crystal  case  functional  remark  net number of Ru atoms deposited per unit area per cycle at 100 °C [atoms/nm²]  net number of Ru atoms deposited per unit area per cycle at 200 °C [atoms/nm²]  net number of Ru atoms deposited per unit area per cycle at 300 °C [atoms/nm²]
thermal atomic layer deposition of Ru on Ru(0001) using RuF₅, NH₃ and H₂, pulsed in that order  doses: 10 Pa for 2 s then 100 Pa for 10 s then 100 Pa for 10 s, with 5 s purges  a mean-field microkinetic model on RPBE//rev-vdW-DF2 (worse than guessing on published processes)  this model missed its lab check; no growth of Ru; that may be false, as this functional puts deposition too far uphill  0.00  0.00  0.00